First-principles data

With r2SCAN meta-GGA, we obtain for Bi2OSe2 (space group Ibam) a field gradient Vzz (Bi) of -34.7 ×10²¹ V/m², a field gradient's asymmetry (Bi) of 0.15, a quadrupole coupling size (Bi) of 354 MHz, a highest NQR line (Bi) of 58.9 MHz, a field gradient Vzz (O) of -2.50 ×10²¹ V/m² and a field gradient's asymmetry (O) of 0.13.
With r2SCAN meta-GGA, we obtain for Y2Cu4InGe3 (space group No. 115) a reflectance (450 nm) of 50 %, a reflectance (550 nm) of 53 %, a reflectance (633 nm) of 50 % and a reflectance (650 nm) of 50 %.